First-principles data

r²SCAN run on β-GaSe (space group P63/mmc), freestanding sheet, number of layers: 1 finished: electron affinity (EA) = 3.57 eV; vs experiment: GaSe (phase not stated): electron affinity 3.35 eV